| crystal | symmetry | method | remark | formation energy referenced to the P6/mmm phases of YNi$_{5}$ and YRh$_{5}$ [meV/atom] |
|---|---|---|---|---|
| YNi2Rh3 | Cmmm | DFT-LDA | doubtful: it includes the strain energy of another functional's geometry | 2.884 |